With r2SCAN and r2SCAN+rVV10, we obtain for orthorhombic CaCl<sub>2</sub> [Pnnm] an ε<sub>s</sub> of 6. In experiments on it, the static permittivity is 10.5 (deformed rutile).
With r2SCAN and HSE06, we obtain for monazite-type O<sub>4</sub>PPu an ε<sub>s</sub> of 12.
With r²SCAN, we obtain for FLuO<sub>3</sub>Se [P2<sub>1</sub>/c] an ε<sub>s</sub> of 11.
With r2SCAN and HSE06, we obtain for IrO<sub>6</sub>Sc<sub>2</sub> [P4<sub>2</sub>/mnm] an ε<sub>s</sub> of 26.
Calculations on ordered Rb<sub>1.5</sub>Na<sub>0.5</sub>WO<sub>4</sub> [P-3m1] with r²SCAN yield an ε<sub>s</sub> of 8.
With r2SCAN+U and HSE06, we obtain for CaO<sub>5</sub>V<sub>3</sub> [P2<sub>1</sub>/m] an ε<sub>s</sub> of 44.
With r²SCAN, we obtain for Ca2OTe [P4/nmm] an ε<sub>s</sub> of 13.
Calculations on Au<sub>2</sub>BaSe<sub>4</sub>Sn [C222<sub>1</sub>] with r2SCAN and r2SCAN+rVV10 yield an ε<sub>s</sub> of 13.
Calculations on FLiNaNiO<sub>4</sub>P [P2<sub>1</sub>/c] with r2SCAN+U and HSE06 yield an ε<sub>s</sub> of 7.
Calculations on quadruple perovskite Cu<sub>3</sub>Fe<sub>4</sub>GdO<sub>12</sub> with r2SCAN+U and HSE06 yield an ε<sub>s</sub> of 25.
With r2SCAN and r2SCAN+rVV10, we obtain for rhombohedral SbI3 [R-3] an ε<sub>s</sub> of 17. When it is measured, the static permittivity is 9.1 (at 3.75e8 Hz).
Calculations on O<sub>3</sub>SnSr [Imma] with r²SCAN yield an ε<sub>s</sub> of 17. In experiments on O3SnSr (Pnma), the static permittivity is 12 (ceramic).
With r2SCAN+rVV10 and HSE06, we obtain for Ba<sub>2</sub>Cl<sub>7</sub>Gd [P2<sub>1</sub>/c] an ε<sub>s</sub> of 9.
Calculations on PrIn2Cl5 [Pnma] with r2SCAN and r2SCAN+rVV10 yield an ε<sub>s</sub> of 28.
Calculations on BeF<sub>4</sub>K<sub>2</sub> [Pnma] with r²SCAN yield an ε<sub>s</sub> of 7.
Calculations on CaFe<sub>2</sub>O<sub>14</sub>P<sub>4</sub> [P-1] with r2SCAN+U and HSE06 yield an ε<sub>s</sub> of 11.
With r²SCAN, we obtain for BaO<sub>4</sub>Y<sub>2</sub> [Fd-3m] an ε<sub>s</sub> of 15.
With r2SCAN and r2SCAN+rVV10, we obtain for TlTeF5 [Pnma] an ε<sub>s</sub> of 10.
With r²SCAN, we obtain for ordered Ga<sub>1.75</sub>Al<sub>0.25</sub>O<sub>3</sub> [P-1] an ε<sub>s</sub> of 11.
Calculations on La2CuMnO6 [C2/m] with r2SCAN+U and HSE06 yield an ε<sub>s</sub> of 24.
Calculations on Mg2TeO5 [C2/c] with r²SCAN yield an ε<sub>s</sub> of 10.
Calculations on C<sub>12</sub>H<sub>6</sub>KN<sub>4</sub>O<sub>2</sub>S [P2<sub>1</sub>/m] with r2SCAN+rVV10 and HSE06 (remark: has imaginary modes) yield an ε<sub>s</sub> of 4.
With r2SCAN+U and HSE06, we obtain for GdFeO3-type O<sub>3</sub>SmTi an ε<sub>s</sub> of 19.
With r²SCAN, we obtain for AgScP2O7 [C2] an ε<sub>s</sub> of 10.